compound & symmetry & case & method & remark & mean density of states in a window of roughly ±0.4 eV centred on E$_F$ [states/eV per atom] \\
\hline
PtCuAsS2 & Cmc21 & neutral S vacancy (next to 1 As, 2 Cu and 1 Pt), 30-atom cell & PBEsol & doubtful: the average over energy may be far from the value at the Fermi level itself, and can even change the other way & 0.257 \\